DFT results

compound & symmetry & case & theory & result \\
\hline
Al$_3$NiZr$_2$ & R$\bar{3}$m & (02$\bar{2}$1) surface & RPA, on RPBE's structures & adsorption energy of CO in the RPA -1.61 eV \\
K2ZnGeTe4 & I-42m & - & DFT-r2SCAN & density 4.63 g/cm³; energy above competing phases -1 meV/atom; cohesive energy 2.74 eV/atom \\